formula, case, method, remark, energy of the segregated solute minus that of the solute on a substitutional site in bulk RuAl [eV]
nickel atom replacing aluminum at the Σ3 [1-10](112) symmetric tilt grain boundary in RuAl of CsCl type, "most open Al substitutional site, solute coverage 1/0.87 nm⁻²", r²SCAN, not checked against measurements; the host has moments that may be an artifact; the solute has traded sites with a host atom; the solute relaxes over 1 Å off that site, -0.99